First-principles data

## bixbyite indium sesquioxide (Ia-3, no. 206), Ru on the In site (RuIn), substitutional 8a site bonded to 6 O, mean bond length at the site 2.18 Å, atoms exchanged with the pure elemental phases
hybrid DFT (HSE06) results
remark: a hybrid suits this metal reservoir poorly; not checked against measurements
midgap formation energy: 0.88 eV
ground-state defect charge for EF − EV = Eg/2: 2 e
E_form at the VBM (q = +3): -1.73 eV
E_form at the VBM (q = +2): -1.73 eV
E_form at the VBM (q = +1): -0.40 eV
E_form at the VBM (q = 0): 2.00 eV

## corundum (aluminium oxide), F on the O site (FO), atoms exchanged with reservoirs of the pure elements
r²SCAN with HSE06 band edges results
remark: not checked against measurements
midgap formation energy: 0.54 eV
ground-state defect charge for EF − EV = Eg/2: 1 e

## 4H-carborundum (P63mc, no. 186), Ru on the C site (RuC), substitutional 2a site bonded to 4 Si, mean bond length at the site 1.89 Å, atoms exchanged with the pure elemental phases
rev-vdW-DF2 with HSE06 band edges results
remark: not converged with the cell's size; not checked against measurements
midgap formation energy: 5.12 eV
ground-state defect charge for EF − EV = Eg/2: 0.00 e

## anatase TiO2 (I41/amd), Ca on Ti's site, with the pure elements as reservoirs
r²SCAN with HSE06 band edges results
remark: not checked against measurements
midgap formation energy: 4.69 eV
ground-state defect charge for EF − EV = Eg/2: -2 e

## α-GeSe (Pnma), interstitial C, with the pure elements as reservoirs
hybrid DFT (HSE06) results
remark: a lower state may be missing; not checked against measurements
midgap formation energy: 3.48 eV
ground-state defect charge for EF − EV = Eg/2: -2 e
E_form at the VBM (q = +2): 3.10 eV
E_form at the VBM (q = +1): 3.39 eV
E_form at the VBM (q = -2): 4.83 eV

## tausonite (strontium titanium oxide), Mg on the Sr site (MgSr), atoms exchanged with reservoirs of the pure elements
hybrid DFT (HSE06) results
remark: not checked against measurements
midgap formation energy: 2.32 eV
ground-state defect charge for EF − EV = Eg/2: 0.00 e
E_form at the VBM (q = +2): 0.71 eV
E_form at the VBM (q = 0): 2.32 eV

## rhombohedral yttrium oxide fluoride (R-3m, no. 166), As on the F site (AsF), atoms exchanged with reservoirs of the pure elements
r²SCAN with HSE06 band edges results
remark: not checked against measurements
midgap formation energy: 10.65 eV
ground-state defect charge for EF − EV = Eg/2: 1 e

## monoclinic ZrO2 (P21/c), Ru on Zr's site, with the pure elements as reservoirs
hybrid DFT (HSE06) results
remark: a hybrid suits this metal reservoir poorly; not checked against measurements
midgap formation energy: 8.87 eV
ground-state defect charge for EF − EV = Eg/2: 0.00 e
E_form at the VBM (q = +2): 6.43 eV
E_form at the VBM (q = +1): 6.95 eV
E_form at the VBM (q = 0): 8.87 eV
E_form at the VBM (q = -1): 11.62 eV

## ferroelectric orthorhombic hafnium dioxide, Bi on the Hf site (BiHf), atoms exchanged with reservoirs of the pure elements
rev-vdW-DF2 with HSE06 band edges results
remark: not checked against measurements
midgap formation energy: 7.48 eV
ground-state defect charge for EF − EV = Eg/2: -1 e

## alpha-stannous oxide, Bi on the Sn site (BiSn), atoms exchanged with reservoirs of the pure elements
hybrid DFT (HSE06) results
remark: an unsure finite-size correction; not checked against measurements
midgap formation energy: 1.24 eV
ground-state defect charge for EF − EV = Eg/2: 1 e
E_form at the VBM (q = +1): 1.07 eV

## tetragonal rutile stannic oxide, K on the Sn site (KSn), atoms exchanged with reservoirs of the pure elements
hybrid DFT (HSE06) results
remark: not checked against measurements
midgap formation energy: 9.60 eV
ground-state defect charge for EF − EV = Eg/2: -1 e
E_form at the VBM (q = +1): 9.23 eV
E_form at the VBM (q = 0): 9.84 eV
E_form at the VBM (q = -1): 11.03 eV
E_form at the VBM (q = -2): 12.50 eV

## zinc blende indium(III) antimonide (F-43m, no. 216), Na interstitial (Na(i)), atoms exchanged with reservoirs of the pure elements
hybrid DFT (HSE06) results
remark: an unsure finite-size correction; a lower state may be missing; not checked against measurements
midgap formation energy: -0.44 eV
ground-state defect charge for EF − EV = Eg/2: 1 e
E_form at the VBM (q = +1): -0.62 eV